MgRu (space group P4/mmm) by r2SCAN meta-GGA (remark: the magnetic order is undecided) → maximum local moment m_max 1.38 Bohr magnetons, saturation magnetization 0.00 T, abs(P(E_F)) 0.00 %, energy by which FM order is favored over the best competing order -3 meV per magnetic atom
Na6Zn5Mo11N22 (space group P3m1) by r2SCAN+rVV10 → density ρ 6.49 g/cc, E_hull (compound itself excluded from the hull) 2 meV atom⁻¹, cohesive energy per atom 4.78 eV per atom, DOS at E_F 0.26 per eV per atom
Be5ZnAs2Se3 (space group I-4m2) by r2SCAN+rVV10 → density ρ 4.49 g/cc, E_hull (compound itself excluded from the hull) 62 meV atom⁻¹, cohesive energy per atom 3.75 eV per atom
Sc3TaO7 (space group C2/m) by r2SCAN meta-GGA → net magnetization 0.00 μ_B/atom
ZnCoS2 (space group P-4m2), temperature: 300, mass of: Co, mass: 55.9 by Boltzmann equation in r2SCAN, with Co's mass set to 55.9 (remark: without scattering by spins) → κ_L along b at 300 K (r2SCAN, phonon BTE, modified mass for one element) 43.08 W/mK, phonon thermal conductivity in the c direction at 300 K from the BTE with r2SCAN force constants and one element assigned a different mass 38.62 W/mK
KLa5Ti5O18 (space group R3) by DFT (PBEsol) → modulus of rigidity (G) 81 GPa, Young modulus 210 GPa
titanium dioxide-OI (space group Pbca) by r2SCAN+U → heat of formation -3.21 eV per atom; vs expt.: formation enthalpy = -941.8 kJ/mol (brookite, 298 K)
KInSb4 (space group C2), temperature: 300 by r2SCAN+rVV10 → LTC in the direction of easiest heat flow at 300 K from the phonon Boltzmann equation at the r2SCAN level 1.70 W/mK, isotope-pure κ_ph at T = 300 K, averaged over directions (BTE, r2SCAN) 1.03 W/mK, 4-phonon to total scattering rate ratio for heat-carrying modes (phonon BTE, r2SCAN, 300 K) 18.0 %, Λ at κ_cum/κ_L = 0.5 (r2SCAN phonon BTE, 300 K) 18.9 nm, r2SCAN phonon thermal conductivity in the a direction at 300 K from Boltzmann transport theory 1.70 W/mK, κ_lat,b (300 K, BTE, r2SCAN) 1.01 W/mK
CaTa2N2 (space group P-3m1), without spin polarization by r2SCAN meta-GGA → atomic volume 13.5 Å^3/atom
nitrosonium hexafluorophosphate ((NO)(PF6)) (space group P1), element: O, hole: whole by r2SCAN, with a whole hole → energy of the first inflection in the oxygen K-edge XANES in the full core-hole (FCH) approximation 535.1 eV, energy of the first absorption maximum at the oxygen K edge in the full-core-hole (FCH) approximation 535.4 eV, cross-section σ at the first oxygen K-edge NEXAFS peak with a full 1s hole 7.618 Mb, energy of the strongest O K-edge peak (full core hole) 535.4 eV
CaAl2Se4 (space group Cccm) by HSE06 hybrid DFT → calculated bandgap 3.89 eV
Cu2PdO2 (space group P2/m) by r2SCAN+U → calculated direct band gap 0.92 eV
InS (space group R-3m) by HSE06+D3 → net magnetization 0.00 μ_B/atom
PdGe4 (space group Ccce), no spin by r2SCAN meta-GGA → calculated bandgap 0.00 eV
CaCeCu2O4 (space group C2/m) by r2SCAN+U → heat of formation -2.44 eV per atom
cubic BaZrO3 (space group Pm-3m) by r2SCAN meta-GGA → density ρ 6.18 g/cc, E_hull (compound itself excluded from the hull) -52 meV atom⁻¹, cohesive energy per atom 6.85 eV per atom; vs expt.: density = 6.26 g/cm³ (cubic, theoretical (X-ray) density)
MgGaB6 (space group Cmce) by r2SCAN+rVV10 → compression modulus 155 GPa
Sc4AsSe4 (space group I4/m) by Meep, on r2SCAN → wire-grid polarizer extinction ratio at 365 nm 17.3 dB, WGP transmittance at 365 nm 70 %
ordered CsRbTe1.5S1.5 (space group P1) by DD-RSH-CAM with spin-orbit coupling → calculated minimum direct energy gap less the fundamental gap with the dielectric-dependent range-separated hybrid DD-RSH-CAM 0.07 eV
Ba4BiSb3O12 (space group R-3) by r2SCAN meta-GGA → net magnetization 0.00 μ_B/atom
Li2In3Ge3(0001) (space group P63cm) by DFT (PBEsol) → surface formation energy 0.64 J/m²
TiReC2 (space group P63/mmc) by r2SCAN meta-GGA → atomic volume 9.9 Å^3/atom
Bi2O(SeO3)2 (space group P42/ncm) by HSE06, on the structure from r2SCAN+rVV10, of the electrons alone, at long wavelengths → optical birefringence from the HSE06 hybrid functional 0.059, refractive index n (HSE06) 2.208
mercury indium selenide (HgIn2Se4) (space group P-42m), temperature: 600, bands: hse06, carriers: holes, doping: 19 by strained cells' stresses (r2SCAN+rVV10) → input longitudinal modulus for the AMSET calculation 58 GPa